Relaxed structures from a DFT study of the reaction Si-N + HBr → Si-Br + H-N of one molecule with one Si-N bond in amorphous SiBCN with 8% H (modelled as Si28B24N54C8H10)

They can include metastable forms, forms that only their symmetry keeps from distorting, and reference structures, such as a clean host or a free molecule. Many lattices were held, and may come from another functional. Learned potentials proposed many of the starting structures, and made any amorphous part.

A cell of the film after the reaction (24 B, 1 Br, 8 C, 11 H, 54 N and 28 Si atoms), relaxed in r2SCAN+rVV10:
126
Lattice="10.8707 -0.2289 -0.0519 -0.2231 10.5665 0.1916 -0.0563 0.1841 11.2328" pbc="T T T"
H 8.927 4.167 0.171
N 10.725 -0.009 0.304
Si 5.018 6.987 0.52
N 2.172 0.832 0.641
N 2.969 4.718 0.595
H 1.958 4.659 0.659
Si 8.646 2.051 0.845
N 9.314 3.612 0.935
H 6.625 0.991 0.977
B 0.818 1.121 0.985
N 6.707 7.321 0.996
N 8.703 8.839 1.1
B 9.338 10.163 1.219
Si 5.75 2.99 1.571
N 6.943 1.723 1.653
N 4.205 10.104 1.741
N 9.028 0.667 1.814
N 4.013 6.818 1.82
Si 3.268 0.814 1.995
N 0.592 2.059 2.046
Si 3.848 5.116 2.074
B 9.357 4.244 2.235
Si 7.093 5.903 2.262
Si 7.585 8.371 2.364
C 5.781 4.56 2.527
N 4.335 2.138 2.646
N 8.692 5.438 2.584
Si 7.676 0.713 2.887
N 6.762 9.725 2.933
B 0.508 3.112 3.042
B 0.642 1.057 3.154
N 10.098 3.528 3.237
Si 5.053 9.65 3.203
Si 3.242 7.154 3.289
H 0.932 7.494 3.326
C 2.06 0.458 3.444
N 2.78 5.392 3.422
N 1.794 8 3.533
C 7.345 7.141 3.662
N 4.52 8.204 3.916
N 10.472 0.873 4.098
B 8.509 6.053 4.14
N 7.897 1.814 4.2
N 5.317 0.214 4.281
B 2.341 1.827 4.328
Si 4.753 1.792 4.291
Si 9.527 2.364 4.328
C 1.502 3.115 4.3
B 2.478 4.365 4.477
Si 6.197 4.481 4.482
Si 1.591 9.381 4.519
Si 5.824 7.389 4.678
N 5.201 5.823 4.922
N 9.745 6.586 4.892
N 7.818 4.942 4.997
H 10.4 5.809 5.015
N -0.045 9.455 5.14
B 0.115 0.299 5.27
N 3.386 1.742 5.325
C 5.755 2.883 5.352
H 5.182 10.297 5.373
B 7.089 2.037 5.452
B 0.672 2.53 5.682
N 3.251 4.48 5.667
B 4.014 5.738 5.714
N 10.187 2.822 5.857
Si 10.18 7.888 5.946
N 2.528 9.365 5.959
Si 2.856 0.435 6.321
N 6.077 8.086 6.283
C 0.987 1.091 6.37
B 7.951 5.132 6.462
N 7.745 1.461 6.611
Si 4.284 3.436 6.551
B 7.481 7.715 6.584
N 8.643 8.577 6.696
C 3.682 6.762 6.793
N 0.675 7.573 7.011
Si 9.111 2.544 7.124
B 5.017 7.515 7.1
Si 2.396 8.037 7.09
N 7.643 6.394 7.167
N 8.138 3.963 7.338
N 4.045 0.256 7.519
N 5.212 4.667 7.474
H 0.508 6.679 7.481
B 7.228 1.185 7.927
N 3.546 2.76 8.008
Si 0.357 0.717 8.094
B 4.268 5.713 8.098
Si 6.619 4.012 8.191
Si 8.576 9.255 8.312
N 9.962 1.702 8.439
N 7.997 0.156 8.643
Si 4.597 1.502 8.553
N 5.193 7.145 8.563
N 3.01 8.634 8.652
N 10.178 9.596 8.692
C 6.345 2.206 8.777
Si 6.971 6.718 8.757
H -0.048 9.04 8.825
B 2.962 10.145 8.861
N 1.788 0.316 8.973
B 2.893 3.67 8.957
N 3.355 5.055 9.211
B 8.878 1.188 9.293
B 4.149 8.049 9.304
N 6.999 5.194 9.453
N 7.785 8.102 9.473
N 1.961 2.938 9.801
N 3.969 0.347 9.873
Si 2.378 1.269 10.211
B 7.036 2.569 10.196
H 6.604 10.581 10.272
N 8.3 1.914 10.427
H 1.612 3.46 10.6
B 6.231 4.859 10.61
B 3.673 5.186 10.626
N 4.375 8.359 10.705
N 5.052 5.642 11.034
Si 7.433 8.684 11.095
N 6.334 10.067 11.126
Br 4.353 2.571 11.167
N 6.623 3.632 11.19
H -0.008 10.28 11.158
Si 4.606 9.971 11.294

A cell of the film after the reaction (24 B, 1 Br, 8 C, 11 H, 54 N and 28 Si atoms), relaxed in r2SCAN+rVV10:
126
Lattice="11.104 -0.0794 -0.009 -0.0814 11.1302 0.3757 -0.0096 0.3697 10.8631" pbc="T T T"
N 6.551 5.386 0.236
Si 6.033 3.763 0.296
N 10.855 7.198 0.266
C 2.364 7.69 0.408
N 3.843 10.175 0.493
N 1.823 4.756 0.65
N 9.129 9.068 0.61
N 10.588 3.113 0.733
B 8.096 8.032 0.652
H 6.805 5.792 1.139
N 10.958 10.45 1.133
Br 4.18 5.79 1.194
Si 5.684 8.35 1.232
B 2.191 6.098 1.27
B 9.496 10.278 1.297
C 2.085 1.724 1.355
Si 3.837 2.295 1.385
Si 1.143 3.35 1.382
B 4.802 10.854 1.403
Si 2.908 9.042 1.575
N 7.167 7.556 1.746
N 8.937 0.133 1.774
N 4.599 0.849 1.849
Si 10.704 6.461 1.809
B 9.88 3.551 1.923
C 5.991 10.038 1.889
N 6.098 3.397 1.959
N 9.589 4.969 2.195
B 0.469 10.021 2.322
N 1.275 6.387 2.409
C 4.296 8.26 2.53
N 1.909 10.05 2.607
B 5.028 4.205 2.731
Si 2.06 0.559 2.837
N 3.845 3.4 2.77
N 9.911 7.515 2.815
Si 7.355 10.77 2.841
B 6.968 2.823 2.978
B 5.029 9.487 3.105
N 9.857 2.566 3.156
N 1.09 3.407 3.217
B 8.504 5.069 3.218
Si 10.011 0.184 3.26
B 9.584 8.822 3.308
B 0.152 2.325 3.377
N 10.627 9.743 3.422
N 0.475 0.979 3.522
Si 7.368 7.547 3.544
Si 4.898 0.715 3.585
C 6.759 1.249 3.568
N 7.801 3.842 3.621
N 5.274 5.303 3.65
B 1.484 6.598 3.802
Si 4.445 6.857 3.782
C 8.145 9.142 3.84
Si 2.695 2.973 3.937
B 9.828 6.644 3.965
N 3.175 1.24 4.06
N 8.413 6.215 4.132
H 6.149 5.297 4.168
N 4.912 10.138 4.412
N 2.831 6.571 4.525
N 5.905 7.589 4.521
N 8.93 0.13 4.628
Si 9.08 3.12 4.607
C 0.129 6.41 4.637
B 7.816 1.115 4.731
H 5.757 3.567 4.979
B 8.128 9.982 5.112
Si 0.576 4.623 5.175
N 2.253 3.911 5.314
Si 5.668 8.964 5.528
N 8.104 2.17 5.663
N 10.194 3.847 5.678
Si 2.837 5.431 5.855
N 5.835 3.339 5.965
H 0.744 9.21 6.134
N 7.122 9.724 6.109
B 7.256 3.123 6.335
Si 0.092 6.956 6.452
N 4.328 5.35 6.643
N 1.155 5.549 6.756
N 4.82 8.26 6.844
B 4.997 4.029 6.891
H 8.858 6.753 6.91
N 0.681 8.545 6.907
H 7.095 10.252 6.979
N 9.723 6.263 7.137
Si 9.581 4.526 7.215
N 7.915 4.006 7.335
H 4.131 8.849 7.322
Si 4.865 6.695 7.621
H 4.563 1.096 7.87
B 0.979 4.84 8.084
N 5.243 3.577 8.245
N 10.806 4.126 8.445
N 6.31 6.159 8.451
Si 6.734 4.4 8.56
Si 1.158 8.943 8.555
N 4.244 1.289 8.822
N 2.219 5.053 8.771
B 2.385 6.484 8.835
N 3.674 7.031 8.813
N 2.818 9.66 8.939
N 1.209 7.311 9.123
B 4.596 2.651 9.2
H 9.326 1.325 9.403
H 8.384 8.312 9.442
N 10.332 1.439 9.519
N 10.996 9.599 9.591
N 1.767 0.628 9.901
Si 10.911 3.048 9.861
Si 3.666 8.363 9.915
Si 3.164 11.105 9.862
N 1.5 2.998 10.04
N 7.2 3.534 10
Si 6.481 7.002 9.956
Si 2.635 4.282 10.213
N 7.95 7.814 10.213
Si 0.104 11.246 10.331
H 8.11 3.838 10.361
N 5.346 8.316 10.4
C 4.31 3.423 10.599
B 1.089 7.629 10.556
B 1.835 1.79 10.747
B 10.299 8.836 10.71
